Computed values

Calculations on K on Ga's site in beta-Ga2O3 in C2/m (on the Ga site with 6 O neighbours at a mean 2.00 Å, net spin 1 μB at charge +1 and 0 μB at charge 0) with DD-r2SCAN + one-dimensional multiphonon theory with HSE06 coupling (remark: the same atoms are lower as another defect; the host also self-traps holes; from an extrapolated curve; such values missed their lab check badly, and real capture can be far faster) yield a hole capture cross-section σp at room temperature via direct multiphonon emission, defect charge q = 0 before capture of 3e-16 cm².